Calculated properties

Formula & Symmetry & Case & Theory & Remark & Result \\
\hline
amorphous In-Ga-Zn oxide (In:Ga:Zn = 1:3:6) & - & Zn atom (bonded to 4 O at 1.85 to 2.25 Å), defect-free, quenched sample 3 & r2SCAN with semicore states & such values missed their lab check; a learned potential made the glass; the sign means little, as η is near 1 & quadrupole coupling C_Q of ⁶⁷Zn -37.7 MHz \\
monoclinic HfO2 & - & H_i–N_O center, charge +2, on the O site with 3 Hf at 2.04 to 2.14 Å, atom: Hf with 6 O at 2.08 to 2.21 Å and 1 N at 2.27 Å, 2.3 Å from the defect & HSE06 ΔSCF on r2SCAN geometries & such values missed their lab check, which had only other elements; the frozen core may make Hf's shifts 10 to 20% too large & core-level Hf 4f binding-energy shift (relative to the perfect crystal) 0.40 eV \\
tetragonal BaTiO3 & P4mm, #99 & B_Ti defect & r2SCAN with HSE06 band edges & the perfect host is probably unstable at 0 K; the host's gap is unsure; the carriers probably lie mostly on the host's atoms; this method missed its lab check & transition level above valence band (+3/+2) 0.41 eV; transition level below conduction band (+3/+2) 2.90 eV \\
diamond cubic Si & Fd-3m & Ga on Si's site next to In on Si's site, charge -1, spin 1/2, about C3v symmetry, nucleus: In with 3 Si at 2.52 Å and 1 Ga at 2.68 Å, part of the defect, 2.68 Å from the atom with the most spin & HSE06 & the isotropic part lacks core polarization & principal ¹¹⁵In hyperfine value (smallest in size) -21.9 MHz; principal ¹¹⁵In hyperfine value (middle in size) -21.9 MHz; principal ¹¹⁵In hyperfine value (largest in size) 374 MHz \\
AlMe3 adsorbed on α-cristobalite SiO2(101) with 4.9 NH2 per nm² & - & adsorbed as the whole molecule, 0.61 per square nanometre & HSE06-D3//r2SCAN+rVV10 & not checked against measurements; counts from the monomer, though the vapour can be largely dimers; the surface is metastable, as it has a lower form & adsorption energy (negative if bound) -1.58 eV \\
chromium–cobalt neutral-atom pair in isolation & - & energy: CM frame, scattering: classical, potential: repulsive part, state: lowest found & scalar-relativistic CCSD(T) & not checked against measurements; less sure, as one determinant describes the pair poorly & momentum-transfer cross section (at 100 eV) 2.91 Å²; momentum-transfer cross section (at 300 eV) 1.83 Å²; momentum-transfer cross section (at 1000 eV) 1.01 Å²; momentum-transfer cross section (at 3000 eV) 0.531 Å² \\
Ti at the Σ5 (310)[001] symmetric tilt grain boundary in fcc Rh & - & substituting for Rh 1.8 Å from the boundary plane, one solute atom per 0.91 nm² & r2SCAN & this method missed its lab check & segregation energy from a substitutional site in bulk Rh (negative if bound) 0.05 eV \\
gaseous BClF2 & - & - & ωB97X-D3(BJ) & - & dipole moment 0.26 D \\
gaseous CuH2 & - & name: copper dihydride & ωB97M-V//ωB97X-D3(BJ) & - & change in the anion's energy on relaxing from the neutral's geometry -0.88 eV \\
polar orthorhombic (Pca21) HfO2 with Gd on 3.12% of the cation sites and F on 1.56% of the anion sites & - & stress-free, one quasi-random Hf31GdO63F cell & LDA & not checked against measurements & Hill bulk modulus 235 GPa; Hill shear modulus 117 GPa \\
Ru(EtCp)2 adsorbed on Si0.5Ge0.5(100), with OH on each dimer's Si and H on its Ge, on alternate sides of the row & - & adsorbed as the whole molecule, 0.82 per square nanometre & HSE06-D3//r2SCAN+rVV10 & not checked against measurements; one random arrangement of the alloy & adsorption energy (negative if bound) -1.03 eV \\
clean (110) surface of tungsten & - & reaction C5H7O2* + NH3 → Hacac + NH2* at a full inhibitor layer of acetylacetone (enol) (bound by Hacac → C5H7O2* + ½ H2; 2.7 per nm²), 1.48 nm² supercell & r2SCAN+rVV10 & - & H-O distance at the transition state (a bond that the reaction forms) 1.23 Å; N-H distance at the transition state (a bond that the reaction breaks) 1.29 Å; C-W distance at the transition state (a bond that the reaction breaks, shortest of 4) 2.14 Å; C-W distance at the transition state (a bond that the reaction breaks, longest of 4) 2.48 Å; O-W distance at the transition state (a bond that the reaction breaks, shortest of 5) 2.07 Å; O-W distance at the transition state (a bond that the reaction breaks, longest of 5) 2.81 Å \\
normal Si-Si bond close to the Si(110)/SiO2 interface in model 2 & - & 1.8 Å into Si from interface 2, site bonded to 1 O and 3 Si & r2SCAN & one site in one model; shallow levels aren't counted & stable charge across the gap of Si 0.00 e \\
the gas-phase oxidative addition MoCl4 + N2H4 → Mo(NH2)2Cl4 & - & - & r2SCAN-D4 on a saddle from the learned potential OrbMol-v2 & not checked against measurements; DFT didn't confirm this saddle & transition-state electronic energy relative to the separated reactants (singlet path, step 2 of 2) 23.6 kJ/mol \\
vapor-phase oxidative addition (OA) step RhH(CO)3 + H2 → RhH3(CO)3 & - & - & ωB97M-V//ωB97X-D3(BJ) & this method missed its lab check on activation energies; a lower saddle may exist & transition-state enthalpy at 298 K (relative to the separated reactants, singlet path, step 1 of 2) -0.3 kJ/mol \\
baddeleyite (ZrO2) & - & Mo_i defect & r2SCAN with HSE06 band edges & a lower state may be missing; less sure for a partly filled d or f shell; the host's gap may be too narrow & transition level above valence band (+2/+1) 3.38 eV; transition level below conduction band (+2/+1) 1.83 eV; transition level above valence band (+1/0) 4.10 eV; transition level below conduction band (+1/0) 1.10 eV \\